Calculated properties

| Formula | Symmetry | Functional | net magnetic moment μ [Bohr magnetons per atom] |
|---|---|---|---|
| NiRu4Ir5 | P4/mmm | DFT-r2SCAN | 0.1 |
| MnNi2ZnN | P4/mmm | DFT-r2SCAN | 0.0 |
| MnVI4 | P2/m | r²SCAN+U+rVV10 | 0.0 |
| SnWF5 | C2/c | r²SCAN+U | 0.0 |
| BaMg4Mn6O15 | Im-3m | r²SCAN+U | 0.8 |
| Ni5 Ti4 V3 | Amm2 | DFT-r2SCAN | 0.0 |
| C1 Y2 | Fd3̄m | DFT-r2SCAN | 0.2 |
| Ba1 Ce1 Cr1 O6 Sr1 | P1 | r²SCAN+U | 0.0 |
| Mn3 Pd12 Te1 | P4/mmm | DFT-r2SCAN | 0.9 |
| Al1 Fe1 Nb1 Ni1 | F4̄3m | DFT-r2SCAN | 0.5 |
| Sr3RuN3 | Cmcm | DFT-r2SCAN | 0.0 |
| Rh1 S6 Ti3 | R3̄ | DFT-r2SCAN | 0.0 |
| Fe4 Mg3 Mo6 O24 | P1̄ | r²SCAN+U | 0.0 |
| Ag3 Li2 O6 Pu1 | C2/m | DFT-r2SCAN | 0.1 |
| F1 O1 Ru1 | P4₁2₁2 | DFT-r2SCAN | 0.0 |
| Zr3MnGa3 | C2/m | DFT-r2SCAN | 0.0 |
| UNpGa | P-1 | DFT-r2SCAN | 0.0 |
| C₈H₂₄Br₃N₄O₄Pd | C2 | r²SCAN+rVV10 | 0.0 |
| LaGdZr2O7 | Imma | DFT-r2SCAN | 0.0 |
| Ir2 Mg1 Sr2 | Immm | DFT-r2SCAN | 0.1 |
| LiNpZrSe4 | Imma | r²SCAN+rVV10 | 0.6 |
| Co4 P4 Ta5 | I4/m | DFT-r2SCAN | 0.0 |
| Cs1 O6 Os1 Pt1 | Imma | DFT-r2SCAN | 0.1 |
| Cr1 N2 Sc1 | R3̄m | DFT-r2SCAN | 0.0 |